Simulation summary

PBE run on body-centered cubic W (111) surface, thickness t = 3.6 Å (remark: doubtful: it includes the strain energy of another functional's geometry) finished: surface energy = 3.6 J/m2; vs expt.: W (Im-3m): mean surface energy = 2.9 J/m²
r2SCAN run on Hf2ZrCN (11-20) surface (R3m, no. 160), thickness t = 8.1 Å finished: surface energy = 2.7 J/m2
LDA run on PdNiSeTe (11-20) surface (P3m1, no. 156), thickness t = 7.9 Å (remark: doubtful: it includes the strain energy of another functional's geometry) finished: surface energy = 0.7 J/m2
r2SCAN+D3(BJ) run on YIn2GaN4 (010) surface (Cm, no. 8), thickness t = 3.6 Å finished: surface energy = 1.3 J/m2